First-principles data

Q: What does PET-OMAD-S (machine-learned potential) give for the sodium iridium platinum oxide Na₈IrPtO₈ (P4/m) (ε_[110] = +2.4%, uniaxial)?
A: The volume is 13.4 Å³/atom.